Computed values

At the RPA+rSE@PBEsol//r²SCAN+rVV10 level, aniline adsorbed on α-cristobalite SiO2(101) with 4.9 F per nm² (coverage 0.61 per nm², intact) (remark: not checked against measurements) shows an electronic adsorption energy ΔE_ads, exothermic negative of -0.43 eV.
According to r²SCAN+rVV10, SiH3(NiPr2) adsorbed on TiN(111), with a full layer of O in the places of the next N (coverage 1.08 per nm², intact) (remark: not checked against measurements; an idealized termination; at best metastable, as a reacted form is lower in r2SCAN+rVV10; a bond of the surface opens) has an electronic adsorption energy ΔE_ads, exothermic negative of -0.87 eV.
At the RPBE//rev-vdW-DF2 level, CH3Br adsorbed on Al-terminated γ-TiAl(110) (remark: the same calculation in rev-vdW-DF2 missed its lab check) shows an adsorbate binding energy (negative = attractive) of 0.01 eV and a formation energy w.r.t. CH₄(g) + HBr(g) + H₂(g) of 0.85 eV.
At the vdW-DF2 level, tricarbonyl(2,3-dimethylbutadiene)ruthenium adsorbed on Ru(0001), with a full layer of H in fcc hollows (coverage 0.99 per nm², intact) (remark: not checked against measurements) shows an electronic adsorption energy ΔE_ads, exothermic negative of -0.53 eV.
According to RPBE//rev-vdW-DF2, HI adsorbed on Al-terminated RuAl(100) (remark: the same calculation in rev-vdW-DF2 missed its lab check) has an adsorbate binding energy (negative = attractive) of -0.03 eV.
According to RPA+rSE@PBEsol//r²SCAN+rVV10, NH₃ adsorbed on OH-terminated amorphous HfO₂ (6.7 OH nm⁻²) (coverage 0.84 per nm², intact) (remark: not checked against measurements; one small patch, and a learned potential made the glass) has an electronic adsorption energy ΔE_ads, exothermic negative of -1.06 eV.
At the RPBE-D3//r²SCAN+rVV10 level, RuO4 adsorbed on Si(100)-(2×1), with one Cl on each dimer atom (coverage 0.85 per nm², intact) (remark: not checked against measurements; at best metastable, as a reacted form is lower in r2SCAN+rVV10; a bond of the surface opens) shows an electronic adsorption energy ΔE_ads, exothermic negative of -1.00 eV.
At the r²SCAN+rVV10 level, GeH₄ adsorbed on the clean anatase TiO₂(101) surface (coverage 0.86 per nm², intact) (remark: not checked against measurements) shows an electronic adsorption energy ΔE_ads, exothermic negative of -0.34 eV.
According to rev-vdW-DF2, Cu(111) with adsorbed AlI₃ and no other surface species or termination layer (coverage 1.14 per nm², intact) (remark: the same calculation in r2SCAN+rVV10 missed its lab check; partly dissociated, with a bond stretched by over 18%; counts from the monomer, though the vapour can be largely dimers) has an electronic adsorption energy ΔE_ads, exothermic negative of -2.36 eV.
According to rev-vdW-DF2, SiBr₃N(CH₃)₂ adsorbed on C49 TiSi₂(021) with Si termination (a < c < b setting) (remark: this method missed its lab check) has an adsorbate binding energy (negative = attractive) of -0.75 eV and an E_f vs. CH₄(g), NH₃(g), SiH₄(g), HBr(g) and H₂(g) of -1.70 eV.
At the RPBE-D3//r²SCAN+rVV10 level, CoCp(CO)2 adsorbed on bare Si0.5Ge0.5(100), with buckled dimers (p(2×2)) (coverage 0.82 per nm², intact) (remark: the same calculation in r2SCAN+rVV10 missed its lab check; partly dissociated, with a bond stretched by over 18%; one random arrangement of the alloy) shows an electronic adsorption energy ΔE_ads, exothermic negative of -1.21 eV.
According to RPBE//rev-vdW-DF2, CH₃F on the silicon-terminated PtSi(011) surface, Miller index referred to axes b < a < c (remark: the same calculation in rev-vdW-DF2 missed its lab check) has an adsorbate binding energy (negative = attractive) of 0.08 eV and a formation energy w.r.t. CH₄(g) + HF(g) + H₂(g) of 1.29 eV.
According to rev-vdW-DF2, HNEtMe adsorbed on bare NiAl(110) (coverage 1.08 per nm², intact) (remark: the same calculation in r2SCAN+rVV10 missed its lab check) has an electronic adsorption energy ΔE_ads, exothermic negative of -1.11 eV.
At the r²SCAN+rVV10//rev-vdW-DF2 level, CH₄* on Si-terminated TiSi(210) (cell axes b < c < a) (remark: the same calculation in rev-vdW-DF2 missed its lab check) shows an adsorbate binding energy (negative = attractive) of -0.29 eV.
According to vdW-DF2, HNEt2 adsorbed on bare NiSi(010), in the setting Pnma, whose b is the shortest axis (coverage 0.89 per nm², intact) (remark: not checked against measurements; the thin slab distorts; the surface is metastable, as it has a lower form) has an electronic adsorption energy ΔE_ads, exothermic negative of -1.02 eV.
At the optB88-vdW//rev-vdW-DF2 level, MoCl₅ adsorbed on Mo(110) already carrying 6.2 O adatoms per square nanometre (1.12 nm² cell) (remark: the same calculation in rev-vdW-DF2 missed its lab check on clean surfaces; the layer rearranges into a higher form than its reference, and a lower one may exist; it may split as it lands) shows an adsorbate binding energy (negative = attractive) of -5.15 eV.
According to RPBE-D3//r²SCAN+rVV10, atomic N on the β-Si₃N₄(0001) surface carrying 6.0 NH₂ and 6.0 NH per nm² (coverage 0.67 per nm²) (remark: not checked against measurements; at best metastable, as a reacted form is lower in r2SCAN+rVV10; a bond of the surface opens) has an electronic adsorption energy ΔE_ads, exothermic negative of -1.55 eV and an Ead referenced to 0.5 N₂ of 3.51 eV.
At the optB88-vdW//rev-vdW-DF2 level, HN(CH3)2 adsorbed on Si-terminated tetragonal MoSi2(112) (remark: the same calculation in rev-vdW-DF2 missed its lab check) shows an adsorbate binding energy (negative = attractive) of -1.43 eV and a formation energy w.r.t. CH₄(g) + NH₃(g) + H₂(g) of 0.45 eV.
At the r²SCAN+rVV10 level, Hf(NMe2)4 adsorbed on bare monoclinic ZrO2(-111) (coverage 0.75 per nm², intact) (remark: not checked against measurements) shows an electronic adsorption energy ΔE_ads, exothermic negative of -3.73 eV.
According to r²SCAN+rVV10, BuSH adsorbed on W(110), with half a layer of O in threefold hollows (2×1) (coverage 0.88 per nm², intact) (remark: not checked against measurements; at best metastable, as a reacted form is lower in r2SCAN+rVV10) has an electronic adsorption energy ΔE_ads, exothermic negative of -1.42 eV.
At the HSE06-D3//r²SCAN+rVV10 level, AlMe2Cl adsorbed on fluorinated wurtzite ZnO(10-10), with 11.9 F per nm² (coverage 0.75 per nm², intact) (remark: not checked against measurements; counts from the monomer, though the vapour can be largely dimers; the surface is metastable, as it has a lower form; at best metastable, as a reacted form is lower in r2SCAN+rVV10; a bond of the surface opens) shows an electronic adsorption energy ΔE_ads, exothermic negative of -1.95 eV.
At the RPBE//rev-vdW-DF2 level, CH₃ adsorbed on the Al/Co-terminated CoAl(110) surface (remark: the same calculation in rev-vdW-DF2 missed its lab check) shows an adsorbate binding energy (negative = attractive) of -1.69 eV and a formation energy w.r.t. CH₄(g) + H₂(g) of 0.68 eV.
At the RPBE-D3//r²SCAN+rVV10 level, O₃ on the unhydroxylated, clean rutile SnO₂(110) slab (coverage 0.78 per nm², intact) (remark: depends on the slab's thickness) shows an electronic adsorption energy ΔE_ads, exothermic negative of -0.58 eV.
According to ωB97M-V//r²SCAN+rVV10, O/α-Al₂O₃(0001) (bare surface) (coverage 0.73 per nm²) (remark: not checked against measurements) has an electronic adsorption energy ΔE_ads, exothermic negative of -1.90 eV and an Ead referenced to 0.5 O₂ of 0.78 eV.
According to r²SCAN+rVV10, atomic O adsorbed on Ir(111), with a quarter layer of O in fcc hollows (2×2) (coverage 0.98 per nm²) (remark: not checked against measurements) has an electronic adsorption energy ΔE_ads, exothermic negative of -4.51 eV and an Ead referenced to 0.5 O₂ of -1.68 eV.
At the r²SCAN+rVV10 level, CF₂ adsorbed at the bare (101̄0) facet of GaN (coverage 1.01 per nm², intact) (remark: not checked against measurements; a bond of the surface opens) shows an electronic adsorption energy ΔE_ads, exothermic negative of -2.69 eV.
According to RPBE//rev-vdW-DF2, AlClF₂ surface species on an Al₃Ti(110) slab with aluminum termination (remark: the same calculation in rev-vdW-DF2 missed its lab check) has an adsorbate binding energy (negative = attractive) of -1.52 eV and an energy of formation from Al(s), HCl(g), HF(g) and H₂(g) of -4.83 eV.
At the HSE06-D3//r²SCAN+rVV10 level, Sn(NMe2)4 adsorbed on bare MgO(100) (coverage 0.71 per nm², intact) (remark: not checked against measurements) shows an electronic adsorption energy ΔE_ads, exothermic negative of -2.19 eV.
According to RPBE, adsorption of NH₃ on Ta-terminated θ-TaN(0001) (bare) (coverage 1.12 per nm², intact) (remark: the same calculation in r2SCAN+rVV10 missed its lab check; the surface is metastable, as it has a lower form) has an electronic adsorption energy ΔE_ads, exothermic negative of -0.81 eV.
According to HSE06-D3//r²SCAN+rVV10, Ge(100)-(2×1) with one Cl on each dimer atom and adsorbed CO₂ (coverage 0.78 per nm², intact) (remark: not checked against measurements) has an electronic adsorption energy ΔE_ads, exothermic negative of -0.24 eV.
According to r²SCAN+rVV10//rev-vdW-DF2, CH₃CCH surface species on a CoSi₂(111) slab with silicon termination (remark: the same calculation in rev-vdW-DF2 missed its lab check) has an adsorbate binding energy (negative = attractive) of -2.69 eV and a formation energy w.r.t. CH₄(g) + H₂(g) of 2.62 eV.
According to rev-vdW-DF2, SiBr₂Cl₂ surface species on a TaSi₂(101̄2) slab with silicon termination (remark: this method missed its lab check) has an adsorbate binding energy (negative = attractive) of -0.48 eV and a formation energy (gas-phase reference states: HCl, SiH₄, HBr, H₂) of -3.54 eV.